Simulation summary

Ca3Ta2O8 [P-1, #2] by HSE06 => calculated band gap 5.62 eV